Compound & Space group & Method & Onset of strong absorption (10 per μm) [eV] & Reflectance at 589 nm [%] & Refractive index at 589 nm & Extinction coefficient at 589 nm & Refractive index at 193 nm & Extinction coefficient at 193 nm \\
\hline
CN2OS2 & P212121 & N12-SX & 3.508 & 12.70 & 2.107 & 0.000 & 2.257 & 1.235 \\